First-principles data

BN in F-43m, B-site vacancy (V(B)), net spin 1 μB at charge -2 and 0 μB at charge -3 by HSE06 (remark: such values missed their lab check) -> emission width at 0 K (electron capture at charge -2) 0.65 eV
non-crystalline Ga-Zn oxide of metal composition Ga:Zn = 5:1, O atom (bonded to 2 Ga and 1 Zn; 3.25 Å from the defect) at interstitial H (charge +1; as a hydroxyl; nearest metals Ga at 2.5 Å, Ga at 2.6 Å, Ga at 3.1 Å, Ga at 3.4 Å and Ga at 3.5 Å) by r²SCAN (remark: not checked against measurements; a learned potential made the glass; without the cell's charged background, about 0.2 eV higher per unit of positive charge; with the core hole its sign may differ) -> initial-state O 1s binding-energy shift (relative to its element's mean in the defect-free film) 0.12 eV, initial-state O 1s binding-energy shift (relative to the same atom without the defect) 0.15 eV
initial complex of ZrHF3 with BH3 on the gas-phase ligand-exchange pathway to ZrH2F2 + BH2F, singlet by PBE0-D3(BJ)//ωB97X-D3(BJ) (remark: not checked against measurements) -> enthalpy at 298 K relative to the separated reactants -216.6 kJ/mol
melt-quenched amorphous InGaZnO4 (quench rate 3 K/ps), O atom (bonded to 1 In, 1 Ga and 1 Zn at 1.84 to 2.16 Å), defect-free, quenched sample 6 by r2SCAN with semicore states (remark: such values missed their lab check; a learned potential made the glass) -> quadrupole coupling C_Q of ¹⁷O 5.40 MHz
N on Si's site near the interface of pseudomorphic Si0.75Ge0.25 on Si(001), 3.7 Å into the Si from interface 1, at a site bonded to 4 Si by HSE06 (remark: one site in one model) -> net spin moment (charge state -1) 0.00 μB, length of the N atom's shortest bond, to Si (charge state -1) 1.817 Å, intrinsic atomic orbital (IAO) charge of the N atom (charge state -1) -0.99 e
wurtzite AlN with Mg on 8.33% of the cation sites and Si on 8.33% of the cation sites, (0001) film at -3% biaxial strain, one quasi-random Al40Mg4Si4N48 cell, lowest unconstrained path found for polarization reversal in 48 formula units by HSE06 on r2SCAN+rVV10 geometries (remark: not checked against measurements) -> switching barrier 89.0 meV per formula unit
monoclinic HfO2 in P21/c, La on Hf's site next to Ta on Hf's site, charge -1, spin 1/2, about C1 symmetry, nucleus: Hf with 7 O at 2.06 to 2.26 Å, 3.41 Å from the atom with the most spin by DD-PBE0 on HSE06 geometries -> net spin on the atom (in its Voronoi cell) 0.010 electrons
(2×1) phase of H-capped Si(001), neutral Ga atom on Si's site, 2.36 nm² cell by HSE06-D3(BJ)//r2SCAN+rVV10 (remark: a state is metallic, and so sensitive to the k-mesh; its electronic state is in doubt; its k-points omit Γ, so the gap may be too wide) -> calculated gap of the thin slab with its surface states (with Ga in the second atomic layer) 0.13 eV, highest occupied level of the slab (with Ga in the second atomic layer, relative to vacuum) -5.37 eV, lowest unoccupied level of the slab (with Ga in the second atomic layer, relative to vacuum) -5.24 eV, calculated gap of the thin slab with its surface states (with Ga in the ninth atomic layer) 0.11 eV, highest occupied level of the slab (with Ga in the ninth atomic layer, relative to vacuum) -5.14 eV, lowest unoccupied level of the slab (with Ga in the ninth atomic layer, relative to vacuum) -5.03 eV
α-Al2O3 in R-3c, C on Al's site next to Mg on Al's site, charge +1, spin 1/2, about C1 symmetry, nucleus: Al with 6 O at 1.86 to 1.96 Å, 1.91 Å from the atom with the most spin by HSE06 (remark: the isotropic part lacks core polarization) -> isotropic ²⁷Al hyperfine coupling a -16.2 MHz, axial ²⁷Al hyperfine coupling b (A∥ = a + 2b) 1.09 MHz
initially bare hexagonal La2O3(0001) after adsorption of 5.8 HCl per nm², 1.20 nm² cell by r2SCAN+rVV10 (remark: a rebuilt layer, which a real surface needn't reach; from a provisional projection) -> mean ICOHP of the intact back bonds to La before the modification (surface O bonded to 1 H of the added atoms) -2.67 eV, mean ICOHP of the intact back bonds to La after the modification (surface O bonded to 1 H of the added atoms) -1.92 eV
RuAl in Pm-3m, Rh migration by the vacancy mechanism, on Ru's site, paired with a vacancy of Ru by PBEsol on r2SCAN geometries (remark: the same calculation in r2SCAN missed its lab check) -> activation energy of diffusion at a fixed vacancy concentration 2.31 eV
clean Si(100)-p(2×2) (buckled dimers) + 5.1 HCl/nm², recoil ejection of H from the surface, kick along the outward normal to the H atom, which has 1 H-Si bond to the surface and lies 0.81 Å below the highest atom, 1.18 nm² cell at 0 K by RPBE on r2SCAN geometries (remark: the same calculation in r2SCAN missed its lab check on differences between elements' cohesive energies) -> frozen-atom removal energy (to take neutral H far away with every atom frozen) 3.43 eV